According to r²SCAN, O on C's site at the C core of the Lomer edge dislocation in SiC (F-43m) (Burgers vector 1/2⟨110⟩, line along ⟨110⟩, glide plane (001), core structure: 5/7 ring, one defect per 12.3 Å of line) (remark: the crystal between the cell's cores is strongly sheared) has an O nearest-neighbour distance at the dislocation core (q = +2) of 1.83 Å, a Löwdin charge on O at the dislocation core in charge state +2 of -0.67 e, a separation between the most favourable binding site and the centre of the dislocation core in charge state +2 of 2.6 Å and an excess Voronoi cell volume in the defect-free core at its preferred segregation site (charge state +2) of -13.3 %.
According to PBEsol, interstitial O at the 1/2⟨110⟩ 60° dislocation in Au (Fm-3m) (Burgers vector 1/2⟨110⟩, line along ⟨110⟩, glide plane (111), one defect per 8.7 Å of line) has a d_NN(O) at the dislocation core of 2.17 Å, a Löwdin charge on O at the dislocation core of -0.90 e, a distance of the lowest-energy site from the dislocation core centre of 2.9 Å and a percentage excess in Voronoi volume at its preferred site in the pristine core of 2.9 %.